DFT results

ωB97M(2)//PBE0-D3(BJ) gives the gas-phase reaction Ge2H6 + H2O → GeH3(OH) + GeH4 (remark: not checked against measurements; the barrier from the reactants' complex may be much higher) a one-step activation enthalpy at 298 K relative to the separated reactants of 196.8 kJ/mol. DFT (r2SCAN) gives a Zn atom (bonded to 4 O; 3.59 Å from the defect) at an O vacancy (charge 0; the missing O was bonded to 3 Ga; nearest metals Ga at 1.4 Å, Ga at 1.6 Å, Ga at 3.3 Å, Zn at 3.3 Å and Zn at 3.3 Å) in a-In–Ga–Zn–O with cation ratio In:Ga:Zn = 1:3:2 (remark: such values missed their lab check; a learned potential made the glass) a ⁶⁷Zn quadrupolar coupling constant C_Q of -9.7 MHz and a quadrupolar asymmetry parameter η$_{Q}$ of 0.19. CCSD(T)//PBE0-D3(BJ) predicts that the gas-phase reaction Ca(tfac)2 → Ca(tfac) + tfac (tfac: trifluoroacetylacetonato) (remark: not checked against measurements) has a bond dissociation enthalpy (BDE) at 298 K of 533.3 kJ/mol. ωB97X-D3(BJ) predicts that gaseous Ta(NtBu)(OH)2⁻ (singlet, anion of: (tert-butylimido)dihydroxotantalum) has a r(Ta-N) of 1.792 Å, a centre-to-ligand Ta–O distance of 1.958 Å, an angle N-Ta-O of 119 deg and a θ(O–Ta–O) of 122 deg. DFT (r2SCAN) gives interfacial H in the Rh(111)/Si$_{3}$N$_{4}$(0001) coincidence interface (beta polymorph of Si$_{3}$N$_{4}$) (1 solute per 1.56 nm², 25:3 surface unit cell match, twist angle 30°, Si$_{3}$N$_{4}$ strain 2% and 2%) (remark: this method missed its lab check; an idealized interface, with no sites tried inside the Si3N4; the host has moments that may be an artifact; includes a transfer of charge that parted faces wouldn't have) an effect of solute on work of separation, per solute atom, Rice-Wang (positive = cohesion-enhancing, negative = embrittling), Si$_{3}$N$_{4}$-side fracture surface carrying the solute of -0.60 eV and a segregation-induced change in W$_{sep}$ per unit area (solute staying on the Si$_{3}$N$_{4}$ fracture surface) of -0.06 J/m2. harmonic transition-state theory on r2SCAN+rVV10//rev-vdW-DF2 predicts that the reaction TiCpCl3* → Ti(cyclo[CCHCHCHCH])Cl3* + H* on Al-terminated γ-TiAl(110) (remark: the same calculation in rev-vdW-DF2 missed its lab check on barriers; the energy of spin polarization is rev-vdW-DF2's; the slab's lower magnetic state isn't used) has a log10 k$_{f}$(200 °C) in s⁻¹ of 3.2, a log10 k$_{f}$(300 °C) in s⁻¹ of 4.8, a log10 k$_{f}$(400 °C) in s⁻¹ of 6.0, a base-10 logarithm of the per-site reverse rate constant in s⁻¹ at 300 °C and unit coverages of -3.1 and a log10 of the probability of reaction per surface impingement from the gas at 300 °C of -4.5. optB88-vdW//rev-vdW-DF2 predicts that the reaction CO2* → CO* + O* on Al/Ni-terminated NiAl(110) precovered with 4.3 CO per nm² (surface cell area 0.94 nm²) (remark: the same calculation in rev-vdW-DF2 missed its lab check on clean surfaces' barriers; the saddle is mainly another motion than the bond's breaking) has a barrier height from the adsorbed reactant to the transition state of 0.49 eV, an E$_{a}$ of the reverse step, with the products adsorbed apart as the reference of 1.46 eV and a ΔE$_{TS}$ relative to the clean surface (gas-phase reference for both) of -0.20 eV. LAK on r2SCAN geometries predicts that an O atom (bonded to 4 Zn; 3.52 Å from the defect) at interstitial H (charge -1; as a hydroxyl; nearest metals Zn at 2.4 Å, Zn at 2.4 Å, Zn at 2.6 Å, Zn at 2.8 Å and Zn at 2.9 Å) in a-InZnO (In:Zn = 1:5) (remark: such values missed their lab check; a learned potential made the glass; it may ionize in a larger cell; metals trap two of the electrons, and in HSE06 such forms are almost never as stable as charge +1; includes a lasting rearrangement of the glass) has a ¹⁷O C_Q of 0.79 MHz. harmonic transition-state theory on r2SCAN+rVV10//rev-vdW-DF2 predicts that Si$_{2}$H$_{6}$* → SiH$_{3}$SiH$_{2}$* + H* on Cu(111) (remark: the same calculation in rev-vdW-DF2 missed its lab check on barriers; an adsorbate has partly split; it probably has a faster way to split) has a log10 k$_{f}$(200 °C) in s⁻¹ of 12.8, a log10 k$_{f}$(300 °C) in s⁻¹ of 13.0 and a log10 k$_{f}$(400 °C) in s⁻¹ of 13.1. DD-RSH-CAM gives a Cu$_{\mathrm{i}}$ center in HZO in No. 4 (alloy with an ordered atomic arrangement) (remark: a lower state may be missing; the carriers may be the host's own; a further charge may be stable; this method missed its lab check) a most positive thermodynamically stable charge state of 3 e and a lower end of the stable charge-state range of -1 e. DFT (r2SCAN) predicts that tantalum incorporated on the aluminum sublattice at the Σ5 (310) symmetric tilt grain boundary about [001] in CsCl-type RuAl (1.18 solutes per nm² of boundary) (remark: the solute's site lies off the boundary plane) has a minimum Ta-Ru distance of 2.58 Å, a minimum Ta-Al distance of 2.86 Å, a Bader charge of the Ta solute of 1.42 e and an expansion normal to the boundary relative to the clean boundary of 0.05 Å. r2SCAN-D4//ωB97X-D3(BJ) predicts that the gas-phase dissociative electron attachment e⁻ + BF3(thf) → BF2(thf)⁻ (as loosely held pieces) + F (thf: tetrahydrofuran) (remark: not checked against measurements) has a 0 K thermochemical threshold energy of 6.64 eV.